When TlHF₂ (I4/mcm) is calculated with DFT (r2SCAN), the effective hole mass parallel to the ab plane is 0.95 m_0 and the c-axis hole mass mh,c is 1.9 m_0.